Computed values

Task: estimate the DFT-r2SCAN result for monoclinic ErO(OH).
Answer: electron density of states mass 0.45 m_e, effective density of conduction states at 300 K 7.7e+18 per cm³, distance to the next conduction band 0.56 eV, hole mass 1.5 m_e, hole density of states mass 2.4 m_e and effective density of valence states at 300 K 9.4e+19 per cm³

Q: What does DFT-r2SCAN give for SrEu(CN2)I2 (Cm)?
A: The field gradient Vzz (Sr) is 3.09 ×10²¹ V/m², the field gradient's asymmetry (Sr) is 0.90, the quadrupole coupling size (Sr) is 22.8 MHz, the highest NQR line (Sr) is 3.53 MHz, the field gradient Vzz (Eu) is 7.84 ×10²¹ V/m² and the field gradient's asymmetry (Eu) is 0.72.

Task: estimate the DFT-r2SCAN result for Y2MgIr3Ga4 (P-4m2).
Answer: unscreened plasma energy of free electrons 4.31 eV, least unscreened plasma energy over polarisations 2.05 eV, lowest plasmon 14.94 eV, plasmonic quality −ε1/ε2 at 633 nm 0.33, sunlight absorbed by an opaque piece 37 % and daylight through a 10 nm film 29 %

Q: What does r2SCAN+SOC give for Ra2HIO6 (Cm)?
A: The valence spin splitting is 0.00 meV, the conduction spin splitting is 1 meV and the conduction spin splitting coefficient α is 0.06 eV Å.

Q: What does DFT-r2SCAN give for TlLa(SO3)2 (C2/c)?
A: The formation energy is -1.96 eV per atom.

Q: What does r2SCAN+rVV10 give for Ba2MnS4 (I4/mmm)?
A: The log moment slope with log volume is 0.76 and the hydrostatic bulk modulus is 53.9 GPa.

Task: estimate the r2SCAN+rVV10 result for Bi4Te2O9Br2 (P4mm).
Answer: hole mass (in the ab plane) 1.1 m_e and hole mass (along c) 3.2 m_e

Task: estimate the DFT-r2SCAN result for Sr2In3Sn2 (C2/m).
Answer: unscreened plasma energy of free electrons 3.74 eV, least unscreened plasma energy over polarisations 2.19 eV, lowest plasmon 11.26 eV, sunlight absorbed by an opaque piece 39 %, daylight through a 10 nm film 18 % and width of hyperbolic range 0.00 eV